Task: estimate the PBEsol result for ZrRuAg<sub>2</sub> (space group P4/mmm).
Answer: frequency of the lowest Γ-point optical mode (negative values denote imaginary frequencies) 121.9 cm-1, phonon-limited basal-plane resistivity at 300 K 14.75 micro-ohm cm, phonon contribution to the c-axis resistivity at 300 K 10.83 micro-ohm cm, electron-phonon coupling constant λ 0.072 and electronic MFP λ<sub>e</sub> (T = 300 K) 40.27 nm

Q: What does PBEsol give for CsCl-type RuSi (space group Pm-3m)?
A: The atomic volume is 12.3 Å^3/atom.